DFT results

tetragonal Os1 Y3 Zn2 (P4/mmm) was studied in PET-OMat-S (machine-learned potential), where its atomic volume equals 21.9 Å³/atom.